Simulation summary

PBEsol predicts that NaSb2 (Fd-3m) has an incompressibility of 42 GPa.
MACE-MPA-0 (machine-learned potential) predicts that hafnium orthosilicate (No. 65) has an incompressibility of 230 GPa.